Calculated properties

| Crystal | Symmetry | Case | Theory | Remark | Result |
|---|---|---|---|---|---|
| perfect crystal of fcc Cu | - | 0 K tensile loading normal to (553), laterally clamped and unsheared, slip excluded by the minimal cell, tension-positive convention | r²SCAN | - | normal stress σn (ε = 18%) 23.1 GPa; normal stress σn (ε = 21%) 23.6 GPa; normal stress σn (ε = 24%) 23.6 GPa; normal stress σn (ε = 24.75%) 23.6 GPa; normal stress σn (ε = 25.5%) 23.5 GPa; normal stress σn (ε = 27%) 23.3 GPa |
| rutile (TiO2) | - | nitrogen interstitial (N(i)), growth conditions chosen to minimise the dopant's formation energy, N chemical potential -1.03 eV referenced to the element | r2SCAN with HSE06 band edges | a lower state may be missing; an unsure finite-size correction; not checked against measurements | formation energy (charge +5, Fermi level at VBM) -2.65 eV |
| one Au atom adsorbed on the Ru(0001) slab with an applied equibiaxial tensile strain of 1.5% | - | - | PBEsol | not checked against measurements | lowest-barrier direction's hop activation energy 0.123 eV |
| metal-insulator-metal stack of monoclinic (010) HfO2 with (001) TiN electrodes | - | added O atom (bonded to 2 Hf at 1.93 to 1.97 Å with an angle of 111°; 4.1 Å into the monoclinic HfO2(010) from the electrode's outer plane) at interstitial O (4.1 Å into the monoclinic HfO2(010) from the electrode's outer plane) in a stack | PBEsol ΔSCF on r2SCAN geometries | atoms' shifts narrowly missed their lab check; one small model of the interface; the stack has a lower, rebuilt form; includes a wider rearrangement of the stack; atoms move off their sites; the shift's zero is unsure by a few tenths of an eV | ΔBE(O 1s) vs. the defect-free m-HfO2(010) mean at 3–5.5 Å from the metal -1.25 eV; initial-state contribution to the O 1s core-level shift relative to the average line 3 to 5.5 Å from the metal in defect-free monoclinic HfO2(010) -1.22 eV; O 1s core-level shift due to final-state effects, taking as reference the mean line 3 to 5.5 Å from the metal in the defect-free monoclinic HfO2(010) film -0.03 eV |
| gas-phase proton-transfer reaction IrClF5 + HCl → IrCl2F4 + HF | - | - | CCSD(T)//ωB97X-D3(BJ) | the same calculation in ωB97M-V missed its lab check on transition metals' reaction enthalpies; strong spin-orbit coupling is left out | enthalpy change of the reaction at 298 K -41.0 kJ mol⁻¹ |
| monoclinic Ga2O3 | - | pair made of gallium-site aluminum and gallium-site lithium (Al(Ga)–Li(Ga)), charge -2, on the Ga site with 6 O at 1.94 to 2.07 Å, atom: Li with 6 O at 1.97 to 2.29 Å, part of the defect | HSE06 ΔSCF on r2SCAN geometries | such values missed their lab check, which had only other elements | Li 1s BE shift referenced to the lithium-on-gallium defect with charge -2 0.03 eV |
| fluorinated monoclinic HfO2(-111) surface (18.3 F/nm²) | - | surface Hf atom (bonded to 3 O and 4 F, and to Cl of the adsorbate; 2.0 Å below the adsorbate-free surface's top heavy atom) beside intact adsorbed ZrCl4, 0.76 nm⁻² coverage | r2SCAN on r2SCAN+rVV10 geometries | the surface is metastable, as it has a lower form; partly dissociated, with a bond stretched by over 18%; less sure, as electrons probably drifted into a level that the hole pulls down | q_Bader(Hf) with the core hole (hole charge included) 2.81 e |
| Ge-Ge + 2F complex at a regular bond near the GeO2/Ge(001) interface | - | 1.1 Å on the germanium side of interface no. 1 | TASK | one site in one model; one charge is only metastable; includes a wider rearrangement of the stack; the same calculation in HSE06 missed its lab check | thermodynamic transition level ε(+2/+1) relative to the Ge valence band maximum -0.17 eV; thermodynamic transition level ε(+2/0) relative to the Ge valence band maximum -0.79 eV; thermodynamic transition level ε(+1/0) relative to the Ge valence band maximum -1.41 eV |
| monoclinic ZrO2 | - | pair made of zirconium-site gallium and an oxygen vacancy (Ga(Zr)–V(O)), charge 0, spin 1/2, on the O site with 3 Zr at a mean 2.09 Å, about C1 symmetry, nucleus: O with 1 Ga at 2.01 Å and 2 Zr at 2.04 to 2.07 Å, 3.67 Å from the atom with the most spin | r2SCAN on HSE06 geometries | this charge is never the stable one; in a test radical the isotropic part was over 25% off the all-electron value | isotropic hyperfine interaction with the oxygen-17 nucleus -23.3 MHz; axial component of the ¹⁷O hyperfine tensor, (A∥ − A_iso)/2 -4.00 MHz |
| silicon on the hafnium site near the interface of o-Hf0.5Zr0.5O2(100) on a-SiO2 | - | site in the amorphous SiO2 film, 0.1 Å off interface 1, CN = 6 (O) | HISS | one site in one model; includes a wider rearrangement of the stack; not converged with the cell's size; the same calculation in HSE06 missed its lab check | position of the 0/-2 level above the valence-band top of orthorhombic Hf0.5Zr0.5O2 5.87 eV |
| amorphous indium gallium zinc oxide with an atomic ratio of In:Ga:Zn = 5:1:3 | - | O atom (neighbours Ga at 1.79 Å (which has 3 O), In at 2.04 Å (4 O), Zn at 2.09 Å (3 O); 1.66 Å from the defect) at an O vacancy holding one H (charge 0; as H on metal; the missing O was bonded to 1 Ga and 2 Zn; nearest metals Zn at 1.6 Å, Zn at 2.0 Å, Ga at 2.3 Å, In at 3.1 Å and Ga at 3.4 Å) | HSE06 on r2SCAN geometries | a learned potential made the glass; it may ionize in a larger cell; this form is never the stable one in HSE06 | s-like net spin within the atom's PAW radius 0.008 electrons; on-site p spin magnetisation within the PAW radius 0.060 electrons |
| hafnon (HfSiO4) | - | hafnium-site iron (Fe(Hf)), net magnetization 7 μB (q = +1), 6 μB (q = 0), metastable geometry for q = 0 | r²SCAN | one charge would lose its carrier to a band; depends on the cell's size; from an extrapolated curve; such values missed their lab check | relaxation energy in charge state +1, from the equilibrium geometry of charge state 0 0.32 eV; HR factor, q = +1, starting at the q = 0 geometry 3.9 |
| one adsorbed F atom on an Ir(110) substrate | - | - | transition-state theory on RPBE with PBEsol's prefactor | the same calculation in r2SCAN+rVV10 missed its lab check on barriers | jump rate per path along the easiest diffusion direction at 25 °C 1.4e+08 s⁻¹; jump rate per path along the easiest diffusion direction at 100 °C 1.1e+09 s⁻¹; jump rate per path along the easiest diffusion direction at 250 °C 1.1e+10 s⁻¹; jump rate per path along the easiest diffusion direction at 400 °C 4.1e+10 s⁻¹ |
| amorphous In-Ga-Zn oxide (In:Ga:Zn = 2:1:2) | - | O atom (neighbours Ga at 1.94 Å (which has 4 O), Zn at 2.05 Å (4 O), In at 2.11 Å (6 O); 2.52 Å from the defect) at an O vacancy holding one H (charge 0; as H on metal; the missing O was bonded to 2 In and 1 Ga; nearest metals Ga at 1.6 Å, In at 1.7 Å, Ga at 3.3 Å, In at 3.4 Å and Zn at 3.5 Å) | HSE06 on r2SCAN geometries | not checked against measurements; a learned potential made the glass; it may ionize in a larger cell; this form is never the stable one in HSE06 | isotropic hyperfine interaction constant of the ¹⁷O nucleus -45.9 MHz; smallest-magnitude principal value of the ¹⁷O hyperfine tensor -34.5 MHz; ¹⁷O hyperfine coupling Ayy (intermediate-magnitude principal value) -34.9 MHz; principal ¹⁷O HFCC (largest in magnitude) -68.4 MHz |
| gaseous GeCpCl3 | - | name: trichloro(cyclopentadienyl)germane | binary-encounter-Bethe (BEB) theory on G0W0 levels//ωB97X-D3(BJ) | not checked against measurements | rate coefficient for ionization by electron impact (Maxwell–Boltzmann distribution, k_BT_e = 2 eV) 5.7e-16 m³/s; rate coefficient for ionization by electron impact (Maxwell–Boltzmann distribution, k_BT_e = 3 eV) 4.9e-15 m³/s; rate coefficient for ionization by electron impact (Maxwell–Boltzmann distribution, k_BT_e = 5 eV) 3.3e-14 m³/s; rate coefficient for ionization by electron impact (Maxwell–Boltzmann distribution, k_BT_e = 10 eV) 1.7e-13 m³/s |
| Al(N(CH3)2)2Cl adsorbed on Al-terminated D023-ZrAl3(110) | - | - | r2SCAN+rVV10//rev-vdW-DF2 | the same calculation in rev-vdW-DF2 missed its lab check on binding energies | free energy of adsorption with harmonic vibrational contributions at 200 °C and 10 Pa -1.61 eV; free energy of adsorption with harmonic vibrational contributions at 300 °C and 10 Pa -1.29 eV; free energy of adsorption with harmonic vibrational contributions at 400 °C and 10 Pa -0.97 eV |
| pristine Rh(111) | - | band of the antisymmetric Mo-F stretch of F bonded to Mo and Rh (the higher in wavenumber of 2 such; one mode per cell) at the reacting site after the step MoF6 → MoF5* + F*, 1.0 nm² per periodic cell | rev-vdW-DF2 | such values missed their lab check in r2SCAN+rVV10; the product may have lower forms | harmonic vibrational frequency 496 cm-1 |
| α-cristobalite SiO2(101) surface with 4.9 single silanol groups per nm² | - | band of the Mo-O stretch of O bonded to Mo (mixed with the Si-O stretch of O bonded to Mo and Si; the higher in wavenumber of 2 such; one mode per cell) at the reacting site after the step O-MoOCl3* + H → O-MoOCl2* + HCl (earlier: MoOCl4 binds at O-H and loses Cl as HCl), 1.6 nm² per periodic cell | r2SCAN+rVV10 | such values missed their lab check in r2SCAN+rVV10; the product may have lower forms | harmonic vibrational frequency 1055 cm-1; ν̃_harm with H replaced by ²H 1055 cm-1 |
| cubic BN | - | pair made of nitrogen-site oxygen and a nitrogen vacancy (O(N)–V(N)), charge +1, spin 1/2, about Cs symmetry, nucleus: B with 3 N at 1.51 to 1.52 Å, 2.49 Å from the atom with the most spin, mean of 2 alike | r2SCAN on HSE06 geometries | this charge is never the stable one | e²qQ/h for ¹¹B 2.62 MHz; local spin population from Voronoi analysis 0.110 electrons |
| bixbyite In2O3 | Ia-3 | Ga on In's site next to N on O's site, charge +3, spin 1, on the In site with 6 O at a mean 2.19 Å, about C1 symmetry, nucleus: In with 5 O at 2.08 to 2.17 Å, 2.9 Å from the atom with the most spin | HSE06 | the ground state is unsure; the isotropic part lacks core polarization | ¹¹⁵In isotropic hyperfine constant -21.7 MHz; axial component of the ¹¹⁵In hyperfine tensor, (A∥ − a_iso)/2 2.30 MHz |
| hexagonal VSi2 | P6_222 | free-standing (0001) slab, 1.9 nm thick,, 9 atomic layers thick, [11-20] transport at 300 K, states projected onto atom-centered spheres | r²SCAN | magnetic here, unlike the bulk, perhaps spuriously | ballistic conductance projected onto layer 1 from the top (V + Si), normalized to the total 8.2 %; ballistic conductance projected onto layer 2 from the top (V + Si), normalized to the total 10.1 %; ballistic conductance projected onto layer 3 from the top (V + Si), normalized to the total 12.7 %; ballistic conductance projected onto layer 4 from the top (V + Si), normalized to the total 10.8 %; ballistic conductance projected onto layer 5 from the top (V + Si), normalized to the total 13.0 %; ballistic conductance projected onto layer 6 from the top (V + Si), normalized to the total 14.4 % |
| orthorhombic TiSi | Pnma | mode I cleavage on (100), FeB type structure in the b < c < a setting, separation across a 0.96 Å gap, Ti/Ti terminations | r²SCAN | not checked against measurements; r2SCAN probably overstates the clean faces' magnetism | relaxed work of separation W_sep in the 1×1 surface cell (both surfaces combined) 4.96 J m-2; unrelaxed work of separation (both surfaces combined) 5.43 J m-2; maximum traction under rigid separation 31.2 GPa; separation δ at maximum traction 0.66 Å; ideal work of separation per severed bond (no relaxation) 1.02 eV |
| clean Si0.5Ge0.5(001)-(2×1), coherently strained to the Si lattice constant (−2.0%) | - | reaction BH3(g) → BH2* + H* (dissociative adsorption; BH2 goes to the Ge atom and H to the Si atom) at the two atoms of one dimer (bare Si and bare Ge), in-plane supercell area 2.36 nm² | rev-vdW-DF2//r2SCAN+rVV10 | not checked against measurements; one random arrangement of the alloy | E_ads before reaction (negative = bound) -1.50 eV |
| gas-phase proton-transfer reaction MoCl4 + CH3SH → Mo(CH3S)Cl3 + HCl | - | - | ωB97X-D3(BJ) | - | ΔrS(298 K, 1 bar) 0.8 J/(mol K); ΔZPE of reaction -4.6 kJ mol⁻¹ |